Simulation summary

| formula | space group | case | method | result |
|---|---|---|---|---|
| cubic NiCuGaAl | F$\bar{4}$3m | - | DFT (PBEsol) | average DOS within approximately ±0.2 eV of the Fermi level 0.227 states/eV per atom; ⟨v$_F$⟩ 10.63 10⁵ m/s; shear modulus (VRH average) 47.88 GPa; Young's modulus (Voigt–Reuss–Hill average) 130.2 GPa; elastic tensor component C$_{11}$ 173.5 GPa; elastic tensor component C$_{12}$ 144.7 GPa |
| MgZnSe2 | P-6m2 | +1% uniaxial strain along [0001] | DFT (PBEsol) | E$_{strain}$ 0.384 meV atom⁻¹; applied uniaxial stress (σ > 0 for tension) 0.581 GPa |
| CaCo2As2 | I4/mmm | on the lattice of YCo2As2 | hybrid DFT (HSE06) | magnetization M 0.35 μB/atom |
| orthorhombic RuCo$_2$PdNi$_4$ | Pmmm | - | DFT (PBEsol) | V/N 11.3 Å³/atom |